First-principles data

Formula & Symmetry & Theory & Result \\
\hline
Hf₂Co₄P₃ & #189 & r²SCAN & number of electrons in occupied 5d states per Hf atom 3.3; centre of gravity of the occupied Hf 5d states with respect to the Fermi energy -3.55 eV; number of electrons in occupied 3d states per Co atom 8.0; centre of gravity of the occupied Co 3d states with respect to the Fermi energy -2.27 eV; number of electrons in occupied 3p states per P atom 3.7; centre of gravity of the occupied P 3p states with respect to the Fermi energy -5.56 eV \\
Ir₇Al & #225 & r²SCAN & number of electrons in occupied 5d states per Ir atom 7.9; centre of gravity of the occupied Ir 5d states with respect to the Fermi energy -3.71 eV; number of electrons in occupied 3p states per Al atom 2.3; centre of gravity of the occupied Al 3p states with respect to the Fermi energy -5.10 eV \\
NaCu₂HgF₈ & #97 & r²SCAN & number of electrons in occupied 3d states per Cu atom 9.0; centre of gravity of the occupied Cu 3d states with respect to the Fermi energy -2.43 eV; number of electrons in occupied 5d states per Hg atom 9.9; centre of gravity of the occupied Hg 5d states with respect to the Fermi energy -4.44 eV; number of electrons in occupied 2p states per F atom 5.7; centre of gravity of the occupied F 2p states with respect to the Fermi energy -3.58 eV \\
Mn2AsTe & P-6m2 & r²SCAN & number of electrons in occupied 3d states per Mn atom 5.5; centre of gravity of the occupied Mn 3d states with respect to the Fermi energy -3.48 eV; number of electrons in occupied 4s states per As atom 1.8; centre of gravity of the occupied As 4s states with respect to the Fermi energy -11.04 eV; number of electrons in occupied 4p states per As atom 4.2; centre of gravity of the occupied As 4p states with respect to the Fermi energy -3.01 eV \\
Ba₂LaMg & #99 & r²SCAN & number of electrons in occupied 5p states per Ba atom 6.0; centre of gravity of the occupied Ba 5p states with respect to the Fermi energy -14.48 eV; number of electrons in occupied 5d states per La atom 2.9; centre of gravity of the occupied La 5d states with respect to the Fermi energy -0.77 eV; number of electrons in occupied 4f states per La atom 0.1; centre of gravity of the occupied La 4f states with respect to the Fermi energy -0.48 eV \\
C₉H₁₀ClNO₃ & #9 & r2SCAN+rVV10 & number of electrons in occupied 2p states per N atom 4.1; occupied N 2p band centre relative to the VBM -5.73 eV; number of electrons in occupied 3p states per Cl atom 5.1; occupied Cl 3p band centre relative to the VBM -2.18 eV \\
Ag₂Au₂In & #15 & r²SCAN & number of electrons in occupied 4d states per Ag atom 9.8; centre of gravity of the occupied Ag 4d states with respect to the Fermi energy -4.91 eV; number of electrons in occupied 5d states per Au atom 9.7; centre of gravity of the occupied Au 5d states with respect to the Fermi energy -4.65 eV; number of electrons in occupied 5s states per In atom 1.4; centre of gravity of the occupied In 5s states with respect to the Fermi energy -6.05 eV \\
La3Ni2Ga3 & C2/m & r²SCAN & number of electrons in occupied 5d states per La atom 2.2; centre of gravity of the occupied La 5d states with respect to the Fermi energy -2.22 eV; number of electrons in occupied 4f states per La atom 0.2; centre of gravity of the occupied La 4f states with respect to the Fermi energy -1.44 eV; number of electrons in occupied 3d states per Ni atom 8.8; centre of gravity of the occupied Ni 3d states with respect to the Fermi energy -2.18 eV \\